Simulation summary

Compound  Symmetry  Case  Method  Mean outward relaxation of the nearest neighbours around the defect [angstrom]  Maximum atomic displacement in the host lattice [angstrom]
Zr3PbO8  I-42m  neutral Zr vacancy (8-fold site), 24-atom cell  HSE06  0.176  0.376
SrCaAg2  Pmma  neutral vacant Ca site (Va_Ca), 32-atom supercell  r2SCAN  0.068  0.219
CaIrCoSi2  I-4m2  neutral Ca antisite on the Ir site (Ca_Ir), 25-atom supercell  r2SCAN  0.235  0.239
Ca2Pd3Zn  R-3m  neutral vacant Zn site (Va_Zn), 24-atom supercell  r2SCAN  0.025  0.060